First-principles data

formula; symmetry; case; method; result
tetragonal Ca₂MnF₆(110) slab; P4₂/mnm; -; r2SCAN+U; ionization potential 5.91 eV
CaMg2P2; P-3m1; -; r2SCAN+rVV10; "shear modulus 47 GPa; Young's modulus 112 GPa"
sillenite-type Bi₁₂GeO₂₀; -; -; DFT-HSE06; calculated least direct gap 3.97 eV
Ag2SiS3; P21/c; -; DFT-HSE06; "calculated least direct gap 2.71 eV; calculated band gap with spin-orbit coupling 2.51 eV"
monoclinic Hf₃CuSi₃; C2/m; -; the RPA on the volume (on r2SCAN's orbitals); volume by the RPA 16.07 Å³ per atom
Zr5CuBi3; P63/mcm; (0001) surface; DFT-r2SCAN; surface energy 1.29 J/m2
tetragonal Zr₂Zn(103) slab; I4/mmm; -; DFT-r2SCAN; surface energy 1.67 J/m2
Cd2Sn2As3P; C2; -; DFT-HSE06; volume 27.6 Å³/atom
inverse trirutile Cr₂WO₆; -; -; r2SCAN+U+rVV10; "shear modulus 113 GPa; Young's modulus 292 GPa"
BaSi7P10; P1; -; DFT-r2SCAN; calculated band gap 1.01 eV
hexagonal CaB₂C₆; P6/mmm; -; DFT-r2SCAN; bulk modulus 141 GPa
cubic LiZnP (lithium zinc phosphide); F-43m; -; DFT-r2SCAN; magnetic moment 0.00 μB/atom